First-principles data

Calculations on Mg4Ga2BiSbN8 (space group Pm) with HSE06 (remark: doubtful: it includes the strain energy of another functional's geometry) yield an excess enthalpy over a mechanical mixture of Pmc21 Mg2GaSbN4 and Pmc21 Mg2GaBiN4 of 1.589 meV per atom.